* wurtzite cadmium(II) sulfide, Gd_Cd: DD-RSH-CAM (remark: this method missed its lab check) maximum stable charge state 1 e, lower limit of the stable charge states 0.00 e